{"formula": "(010) YF3 with one additional YF3 unit", "case": "reaction Y* + 3 F* + 3 SiCl4(g) → YCl3(g) + 3 SiFCl3(g) at the added Y atom (originally bonded to 6 F), 1.66 nm² cell", "xc": "rev-vdW-DF2//r2SCAN+rVV10", "remark": "r2SCAN+rVV10 missed its lab check on which materials etch", "overall reaction energy per atom removed [eV]": 1.86}
{"formula": "amorphous SiO2 with 4.1 F per nm²", "case": "ligand transfer F* + HI → I* + HF, which hands I to a top Si atom (originally bonded to 3 O and 1 F), 1.45 nm² cell", "xc": "transition-state theory on ωB97M-V//r2SCAN+rVV10", "remark": "r2SCAN+rVV10 missed its lab check on barriers; one patch of a glass that a learned potential made; the surface is metastable, as it has a lower form", "log10 r (r in s⁻¹ per free site) from the gas phase at 1 Torr, 150 °C": -19.4, "log10 r (r in s⁻¹ per free site) from the gas phase at 1 Torr, 250 °C": -15.2, "log10 r (r in s⁻¹ per free site) from the gas phase at 1 Torr, 350 °C": -12.4, "log10 of the first-order rate constant in s⁻¹ for reaction of the adsorbed reactant at 150 °C": -13.3, "log10 of the first-order rate constant in s⁻¹ for reaction of the adsorbed reactant at 250 °C": -8.5, "log10 of the first-order rate constant in s⁻¹ for reaction of the adsorbed reactant at 350 °C": -5.3}
{"formula": "cobalt aluminide", "sg": "Pm-3m, no. 221", "case": "in shear on (110) along [1-11], other stresses relaxed", "xc": "r2SCAN", "remark": "run without spin, though a magnetic state lies lower at the highest stress", "relative volume change at 21% shear strain [%]": 2.0, "relative volume change at 24.5% shear strain [%]": 2.5, "relative volume change at 28% shear strain [%]": 3.0, "relative volume change at 31.5% shear strain [%]": 3.4}
{"formula": "the transition state of the gas-phase protolysis RuF5 + HBr → RuBrF4 + HF", "case": "quartet path", "xc": "ωB97X-D3(BJ)", "Ru-F distance (breaking bond) [angstrom]": 1.96, "Mayer bond order (MBO) of the Ru–F bond being broken": 0.58, "H-Br distance (breaking bond) [angstrom]": 1.57, "Mayer bond order (MBO) of the H–Br bond being broken": 0.67, "forming Ru–Br bond length [angstrom]": 2.57, "Mayer's bond order for the nascent ruthenium-bromine bond": 0.70}
{"formula": "CH3N(CH3)CH2C(CH3)O on Al-terminated Ni2Al3(10-11)", "xc": "detailed balance with unit sticking on optB88-vdW//rev-vdW-DF2", "remark": "the same calculation in rev-vdW-DF2 missed its lab check on binding energies", "log10 k_des (s⁻¹) at 200 °C": -14.0, "log10 k_des (s⁻¹) at 300 °C": -8.0, "log10 k_des (s⁻¹) at 400 °C": -3.8}
{"formula": "ordered Mg0.5Zn0.5Se", "sg": "P-4m2, no. 115", "case": "Ru_Mg, an ordered alloy", "xc": "HSE06", "nearest-neighbour Ru–Se distance, charge state -1 [angstrom]": 2.53, "off-center distance of the Ru dopant, charge state -1 [angstrom]": 0.01}
{"formula": "C vacancy near the SiO2 interface on both polar faces of 4H-SiC (model 3)", "case": "1.2 Å into the 4H-SiC from interface 1, the Si face, (0001), of 4H-SiC against SiO2, at a site bonded to 4 Si, Fermi level at the VBM of 4H-SiC, against graphite", "xc": "r2SCAN", "remark": "one site in one model; not converged with the cell's size; not checked against measurements", "E_form(q = -2) [eV]": 9.03}
{"formula": "VSi2", "sg": "P6222", "case": "randomly placed interstitial O atoms, 5.8 per 100 lattice sites, begun with parallel moments", "xc": "PBEsol", "remark": "the interstitials may not be on their most stable site; not fully relaxed", "typical nearest-neighbour O–O separation [angstrom]": 3.58, "typical nearest-neighbor distance from O to V [angstrom]": 1.97, "typical nearest-neighbor distance from O to Si [angstrom]": 1.76, "typical nearest-neighbour V–V separation [angstrom]": 3.04, "typical nearest-neighbor distance from V to Si [angstrom]": 2.47, "typical nearest-neighbour Si–Si separation [angstrom]": 2.47}
{"formula": "ordered Hf0.5Zr0.5O2", "sg": "Pc, no. 7", "case": "(C_O + Si_Hf) complex, polar orthorhombic phase, Hf and Zr in alternate (001) planes, charge -1, spin 1/2, on the O site with 2 Hf and 2 Zr at a mean 2.19 Å, about C1 symmetry", "xc": "r2SCAN on HSE06 geometries", "remark": "this charge is never the stable one", "spin population summed over all C atoms [electrons]": 0.70, "spin population summed over all Hf atoms [electrons]": 0.04, "spin population summed over all O atoms [electrons]": 0.19, "spin population summed over all Si atoms [electrons]": 0.00, "spin population summed over all Zr atoms [electrons]": 0.07}
{"formula": "Si(001)-(2×1) surface terminated with hydrogen except at the reaction site", "case": "band of the antisymmetric Ge-H stretch of GeH3 bonded to Sn (2 modes per cell) at the reacting site after the step Ge2H6(g) → GeH3* + GeH3* (at the two atoms of one dimer (bare Si and bare Sn)), 2.4 nm² cell", "xc": "PBEsol", "remark": "the product may have lower forms", "mean harmonic wavenumber weighted by IR intensity [cm-1]": 2093}
{"formula": "anatase titanium dioxide", "case": "Zn_Ti, charge 0, atom: O with 1 O at 1.52 Å and 2 Ti at 1.95 to 1.99 Å, 2.6 Å from the defect", "xc": "PBEsol ΔSCF on r2SCAN geometries", "remark": "such values missed their lab check; metastable, as the same atoms form a lower defect", "O 1s BE shift vs. pristine crystal [eV]": 2.33}
{"formula": "bilayer of H-MoSeTe (Te-Mo-Se from the bottom) on H-MoSeTe (Se-Mo-Te from the bottom) in AbA BaB stacking", "case": "sites lettered from the bottom, anions in capitals", "xc": "r2SCAN+rVV10", "remark": "not checked against measurements", "van der Waals gap (distance between facing atomic planes) [angstrom]": 3.587, "rigid-layer shear mode frequency [cm-1]": 17.6, "rigid-layer compressional mode frequency [cm-1]": 26.4}